DFT results

r²SCAN predicts that LaCuIn6 [#123] has an electrons per atom (filled shells, In 5s) of 1.1, a band centre from the Fermi level (filled shells, In 5s) of -6.23 eV, an electrons per atom (filled shells, In 5p) of 2.1 and a band centre from the Fermi level (filled shells, In 5p) of -3.50 eV.

r²SCAN predicts that CaPbAc2O6 [#14] has an electrons per atom (filled shells, Ac 5f) of 0.4, a band centre from the valence band top (filled shells, Ac 5f) of -1.51 eV, an electrons per atom (filled shells, O 2p) of 4.9 and a band centre from the valence band top (filled shells, O 2p) of -1.37 eV.

r²SCAN predicts that Na3Cr2US6 [#12] has an electrons per atom (filled shells, Cr 3d) of 4.7, a band centre from the Fermi level (filled shells, Cr 3d) of -3.30 eV, an electrons per atom (filled shells, U 6d) of 2.3, an electrons per atom (filled shells, U 5f) of 3.0, a band centre from the Fermi level (filled shells, U 5f) of -1.12 eV and an electrons per atom (filled shells, S 3p) of 4.8.

r2SCAN+rVV10 predicts that K2Cu2PdCl6 [#12] has an electrons per atom (filled shells, K 3p) of 6.0, a band centre from the valence band top (filled shells, K 3p) of -13.29 eV, an electrons per atom (filled shells, Cu 3d) of 9.7, a band centre from the valence band top (filled shells, Cu 3d) of -1.00 eV, an electrons per atom (filled shells, Pd 4d) of 8.9 and a band centre from the valence band top (filled shells, Pd 4d) of -2.62 eV.

r²SCAN gives Ba3Cu4Al4 [#217] an electrons per atom (filled shells, Ba 5p) of 5.9, a band centre from the Fermi level (filled shells, Ba 5p) of -13.76 eV, an electrons per atom (filled shells, Cu 3d) of 9.8, a band centre from the Fermi level (filled shells, Cu 3d) of -3.14 eV, an electrons per atom (filled shells, Al 3p) of 2.8 and a band centre from the Fermi level (filled shells, Al 3p) of -2.44 eV.

r2SCAN+U gives BaLa2TiO5 [#71] an electrons per atom (filled shells, Ti 3d) of 2.1, a band centre from the Fermi level (filled shells, Ti 3d) of -4.19 eV, an electrons per atom (filled shells, O 2p) of 4.9 and a band centre from the Fermi level (filled shells, O 2p) of -5.16 eV.

r²SCAN predicts that GdZnSn2 [#129] has an electrons per atom (filled shells, Sn 5s) of 1.5, a band centre from the Fermi level (filled shells, Sn 5s) of -7.29 eV, an electrons per atom (filled shells, Sn 5p) of 2.9 and a band centre from the Fermi level (filled shells, Sn 5p) of -2.58 eV.

r²SCAN predicts that Sc5Sn2Sb [I4/mcm] has an electrons per atom (filled shells, Sb 5s) of 1.6, a band centre from the Fermi level (filled shells, Sb 5s) of -10.04 eV, an electrons per atom (filled shells, Sb 5p) of 4.0 and a band centre from the Fermi level (filled shells, Sb 5p) of -3.31 eV.

r²SCAN gives CuZn5Ga [#15] an electrons per atom (filled shells, Ga 4p) of 3.0 and a band centre from the Fermi level (filled shells, Ga 4p) of -3.89 eV.

r²SCAN gives Ti5VRu4 [#123] an electrons per atom (filled shells, Ti 3d) of 2.8, a band centre from the Fermi level (filled shells, Ti 3d) of -2.44 eV, an electrons per atom (filled shells, V 3d) of 3.9, a band centre from the Fermi level (filled shells, V 3d) of -1.67 eV, an electrons per atom (filled shells, Ru 4d) of 7.4 and a band centre from the Fermi level (filled shells, Ru 4d) of -2.99 eV.

r²SCAN gives Ag2HfAs2O6 [#12] an electrons per atom (filled shells, As 4p) of 1.7, a band centre from the valence band top (filled shells, As 4p) of -4.97 eV, an electrons per atom (filled shells, O 2p) of 5.0 and a band centre from the valence band top (filled shells, O 2p) of -3.36 eV.

r²SCAN predicts that Zr3Rh4Sn [#6] has an electrons per atom (filled shells, Sn 5p) of 2.8 and a band centre from the Fermi level (filled shells, Sn 5p) of -3.62 eV.